- non-crystalline In–Ga–Zn oxide with [In]:[Ga]:[Zn] = 5:1:3, O atom (bonded to 2 In, 1 Ga and 1 Zn; 2.95 Å from the defect) at an O vacancy holding two H (charge +2; as one H on metal and a hydroxyl; the missing O was bonded to 2 In, 1 Ga and 1 Zn; nearest metals In at 2.2 Å, Zn at 2.2 Å, In at 2.3 Å, Ga at 2.3 Å and In at 3.4 Å): LAK on r²SCAN geometries (remark: such values missed their lab check; a learned potential made the glass) nuclear quadrupole coupling constant C_Q of ¹⁷O -2.20 MHz
- amorphous In-Zn-O with In:Zn = 5:1, O atom (bonded to 3 In and 1 Zn; 3.41 Å from the defect) at an O vacancy (charge 0; the missing O was bonded to 3 In; nearest metals In at 1.5 Å, In at 1.9 Å, In at 2.7 Å, In at 2.8 Å and Zn at 2.9 Å): LAK on r²SCAN geometries (remark: such values missed their lab check; a learned potential made the glass) nuclear quadrupole coupling constant C_Q of ¹⁷O 2.00 MHz
- amorphous Ga-Zn-O with Ga:Zn = 1:2, O atom (bonded to 1 Ga and 3 Zn at 1.93 to 2.04 Å), no defects, quench #5: r²SCAN with semicore states (remark: such values missed their lab check; a learned potential made the glass) nuclear quadrupole coupling constant C_Q of ¹⁷O -2.08 MHz
- non-crystalline In–Ga–Zn oxide with [In]:[Ga]:[Zn] = 1:2:1, O atom (bonded to 1 In, 1 Ga and 1 Zn; 3.87 Å from the defect) at an O vacancy with one H 2.4 Å away (charge -1; as H on metal; the missing O was bonded to 3 Ga; the metals nearest to the vacant site are Ga at 1.4 Å, Zn at 2.0 Å, Ga at 2.3 Å, Zn at 3.0 Å and Ga at 3.2 Å): LAK on r²SCAN geometries (remark: such values missed their lab check; a learned potential made the glass; metals trap two of the electrons, and in HSE06 such forms are almost never as stable as charge +1) nuclear quadrupole coupling constant C_Q of ¹⁷O 5.65 MHz
- non-crystalline In–Ga–Zn oxide with [In]:[Ga]:[Zn] = 1:4:1, O atom (neighbours Ga at 1.77 Å (which has 4 O), Zn at 1.89 Å (3 O), Zn at 1.97 Å (4 O); 2.94 Å from the defect) at an O vacancy (charge +2; the missing O was bonded to 3 Ga; nearest metals Ga at 2.3 Å, Ga at 2.3 Å, Ga at 2.9 Å, Zn at 3.0 Å and Ga at 3.0 Å): LAK on r²SCAN geometries (remark: such values missed their lab check; a learned potential made the glass; includes a lasting rearrangement of the glass) nuclear quadrupole coupling constant C_Q of ¹⁷O 4.35 MHz, quadrupolar asymmetry parameter ηQ 0.78
- amorphous In-Ga-O with In:Ga = 2:1, O atom (bonded to 3 In and 1 Ga; 3.28 Å from the defect) at an O vacancy (charge 0; the missing O was bonded to 2 In and 1 Ga; nearest metals In at 1.7 Å, In at 1.9 Å, Ga at 2.0 Å, In at 3.6 Å and In at 3.8 Å): HSE06 on r²SCAN geometries (remark: such values missed their lab check; a learned potential made the glass) nuclear quadrupole coupling constant C_Q of ¹⁷O -4.76 MHz
- non-crystalline In–Ga–Zn oxide with [In]:[Ga]:[Zn] = 5:1:6, O atom (bonded to 1 In and 3 Zn; 3.35 Å from the defect) at an O vacancy with one H 2.1 Å away (charge -1; as H on metal; the missing O was bonded to 2 In and 2 Zn; the metals nearest to the vacant site are In at 1.4 Å, Zn at 2.2 Å, Zn at 2.6 Å, Zn at 2.7 Å and In at 2.7 Å): HSE06 on r²SCAN geometries (remark: such values missed their lab check; a learned potential made the glass; the structure isn't a minimum in HSE06; it may ionize in a larger cell; metals trap two of the electrons, and in HSE06 such forms are almost never as stable as charge +1) nuclear quadrupole coupling constant C_Q of ¹⁷O 1.51 MHz
- non-crystalline In–Ga–Zn oxide with [In]:[Ga]:[Zn] = 2:3:1, O atom (bonded to 2 In, 1 Ga and 1 Zn at 1.97 to 2.21 Å), no defects, quench #3: LAK on r²SCAN geometries (remark: such values missed their lab check; a learned potential made the glass; the sign means little, as η is near 1) nuclear quadrupole coupling constant C_Q of ¹⁷O -1.77 MHz
- amorphous In-Zn-O with In:Zn = 1:5, O atom (bonded to 2 In and 2 Zn; 2.87 Å from the defect) at an O vacancy holding one H (charge -1; as H on metal; the missing O was bonded to 2 In and 2 Zn; nearest metals Zn at 1.8 Å, In at 2.3 Å, In at 2.4 Å, Zn at 2.7 Å and Zn at 3.6 Å): LAK on r²SCAN geometries (remark: such values missed their lab check; a learned potential made the glass; it may ionize in a larger cell; metals trap two of the electrons, and in HSE06 such forms are almost never as stable as charge +1) nuclear quadrupole coupling constant C_Q of ¹⁷O 2.46 MHz
- amorphous In-Zn-O with In:Zn = 1:3, O atom (bonded to 1 In and 3 Zn; 2.94 Å from the defect) at an O vacancy (charge +2; the missing O was bonded to 1 In and 2 Zn; nearest metals Zn at 2.2 Å, In at 2.2 Å, Zn at 2.2 Å, Zn at 2.5 Å and Zn at 2.8 Å): LAK on r²SCAN geometries (remark: such values missed their lab check; a learned potential made the glass) nuclear quadrupole coupling constant C_Q of ¹⁷O -2.96 MHz
- amorphous In-Zn-O with In:Zn = 2:1, O atom (bonded to 2 In and 2 Zn; to 1 In and 2 Zn without the defect; 3.04 Å from the defect) at interstitial H (charge -1; as a hydroxyl; nearest metals Zn at 2.5 Å, In at 2.6 Å, In at 2.6 Å, Zn at 2.7 Å and In at 2.9 Å): LAK on r²SCAN geometries (remark: such values missed their lab check; a learned potential made the glass; it may ionize in a larger cell; metals trap two of the electrons, and in HSE06 such forms are almost never as stable as charge +1; includes a lasting rearrangement of the glass) nuclear quadrupole coupling constant C_Q of ¹⁷O 1.77 MHz
- amorphous Ga-Zn-O with Ga:Zn = 2:1, O atom (bonded to 1 Ga and 2 Zn at 1.80 to 1.93 Å), no defects, quench #3: LAK on r²SCAN geometries (remark: such values missed their lab check; a learned potential made the glass) nuclear quadrupole coupling constant C_Q of ¹⁷O 5.15 MHz